Computed values

HSE06+SOC run on MgZnPtO4 (Imma), negative charge carriers (e⁻) finished: maximum power factor divided by relaxation time at room temperature with a Seebeck coefficient magnitude of at least 100 μV/K = 3.0 ×10¹⁰ W/(m K² s)